Computed values

Formula & Space group & Method & Photon energy at which the direct absorption coefficient reaches 1 μm⁻¹ [eV] & Calculated absorption edge offset above E$_g$ [eV] & Photon energy at which the direct absorption coefficient reaches 10 μm⁻¹ [eV] & α$_{dir}$(589 nm) [per μm] & Ideal solar cell efficiency η (thickness L = 0.5 μm, direct absorption) [%] \\
\hline
Na$_3$CrP$_2$O$_8$ & C2/m & r2SCAN+U shifted to the HSE06 gap & 5.23 & 0.26 & 5.78 & 0.00 & 0.0 \\
C18H13Br2Cl & C2 & r2SCAN+rVV10 shifted to the HSE06 gap & 3.83 & 0.20 & 3.85 & 0.00 & 0.2 \\
Rb2Te2O7 & Pbam & r2SCAN shifted to the HSE06 gap & 3.34 & 0.72 & 4.11 & 0.00 & 1.6 \\
CsAlP2Se2S5 & C2 & r2SCAN+rVV10 shifted to the HSE06 gap & 3.39 & 0.18 & 3.66 & 0.00 & 1.8 \\